Computed values

- 4H-SiC (P63mc), Zn incorporated on the C sublattice (Zn_C), 4H host, spin-1/2 defect on the hexagonal carbon lattice site, net charge -1: r2SCAN (remark: rough, as its electronic state depends on the k-points) on-site force constant of Zn (softest direction) 18.1 eV/Å², on-site force constant of Zn (intermediate direction) 23.4 eV/Å², on-site force constant of Zn (stiffest direction) 23.6 eV/Å²